{"compound": "HCOOH(a) → COOH(a) + H(a) on the Mo(110) surface with a preadsorbed bromine density of 5.3 atoms/nm²", "system": "in-plane cell area 1.12 nm²", "method": "optB88-vdW//rev-vdW-DF2", "remark": "the same calculation in rev-vdW-DF2 missed its lab check on clean surfaces' barriers; the barrier may be too high, as the path starts above the reactants' lowest state; the layer rearranges into a higher form than its reference, and a lower one may exist", "ΔEa,app (covered − clean), with gas-phase reference states [eV]": 0.63}
{"compound": "the reaction Al(CH3)3* → Al(CH3)2* + CH3* on Al/Ni-terminated NiAl(110) precovered with 3.2 CH2CHCH2 per nm²", "system": "0.94 nm² cell", "method": "optB88-vdW//rev-vdW-DF2", "remark": "the same calculation in rev-vdW-DF2 missed its lab check on clean surfaces' barriers; the saddle has no imaginary mode on a rigid slab; it binds differently on the clean surface", "ΔEa,app (covered − clean), with gas-phase reference states [eV]": 0.42}